With PBEsol, we obtain for a (101)-oriented surface of cobalt nickel silicide CoNiSi4 (No. 123) (film thickness 12.3 Å) a WF of 4.96 eV.
With PET-MAD-S 1.6+D3(BJ) (machine-learned potential), we obtain for Si substituting for Al in AlIn3P4 (P-43m) (1 in 4) a ΔE_sub of 1.30 eV.